First-principles data

- trigonal Ta2N (P-31m), In_{Ta} defect: RPBE on r²SCAN geometries (remark: not checked against measurements) dissolution energy of In with elemental bulk In and Ta as reference states 3.28 eV
- orthorhombic RhSi (Pnma), Mo_{Rh} defect: PBEsol on r²SCAN geometries (remark: not checked against measurements) dissolution energy of Mo with elemental bulk Mo and Rh as reference states 1.92 eV